Calculated properties

When InSbF<sub>6</sub> (No. 148) is calculated with rSCAN, the mean electron effective mass is 0.82 m_e.
When C<sub>6</sub>H<sub>22</sub>F<sub>4</sub>N<sub>2</sub>Sn (No. 2) is calculated with r²SCAN, the mean electron effective mass is 0.81 m_e.
We ran PBEsol on LaAuSeSO<sub>8</sub> (No. 156) and found that its mean electron effective mass is 0.57 m_e.
When K2NiF4-type calcium orthogermanate (-1.5% isotropic strain within the (001) plane) is calculated with PBEsol, the mean electron effective mass is 0.44 m_e.
We ran PBEsol+D3 on RbCuC<sub>2</sub> (No. 131) and found that its mean electron effective mass is 0.40 m_e.
We ran rev-vdW-DF2 on gamma-SeO2 (Pmc21) (-1% biaxial strain in the (001) plane) and found that its mean electron effective mass is 1.00 m_e.
When KLaS2 (R-3m) is calculated with HSE06, the mean electron effective mass is 0.62 m_e.
When TlTiSe2 (C2/c) is calculated with r²SCAN, the mean electron effective mass is 0.74 m_e.